Computed values

formula, symmetry, method, remark, surface energy [J/m²]
Ga₂SeS₅(101̄), P1, r²SCAN+rVV10, may be polar, 0.41